First-principles data

We ran optB88-vdW on Y4Rh3Au (space group P4/mmm) and found that its density of states N(E) averaged over approximately E_F ± 0.4 eV is 0.566 states/eV per atom.
When a neutral Pd interstitial (Pd_i) in SrPd6In6 (space group C2/m) (26-atom host supercell) is calculated with DFT-PBEsol, the density of states N(E) averaged over approximately E_F ± 0.4 eV is 0.436 states/eV per atom.
When Sr at the La position (SrLa) (12-fold site) in MgLaSn2 (space group I-42m) (on 1 of 8 sublattice sites) is calculated with DFT-r2SCAN, the density of states N(E) averaged over approximately E_F ± 0.4 eV is 0.318 states/eV per atom.
We ran DFT-r2SCAN on Cu at the Al position (CuAl) (11-fold site) in delta-Pd2Al3 (Cu doping level: 11.1%) and found that its density of states N(E) averaged over approximately E_F ± 0.4 eV is 0.295 states/eV per atom.
We ran DFT-r2SCAN on neutral antisite Hf on the Sn sublattice (HfSn) in Hf4SnAsN2 (space group P-6m2) (32-atom host supercell) (remark: doubtful) and found that its density of states N(E) averaged over approximately E_F ± 0.4 eV is 0.352 states/eV per atom.
We ran DFT-r2SCAN on neutral antisite Ga on the Al sublattice (GaAl) in ScTiCu4GaAl (space group P4/mmm) (32-atom host supercell) and found that its density of states N(E) averaged over approximately E_F ± 0.4 eV is 0.293 states/eV per atom.
When Hf2Mn3Ge (space group R-3m) is calculated with OFR2, the density of states N(E) averaged over approximately E_F ± 0.4 eV is 1.022 states/eV per atom, the electron spin polarization in an energy window around E_F is 33.07 % and the maximum spin magnetic moment on a single atom is 0.891 μ_B.
When HfTiSi (space group P31m) is calculated with DFT-r2SCAN, the density of states N(E) averaged over approximately E_F ± 0.4 eV is 0.570 states/eV per atom.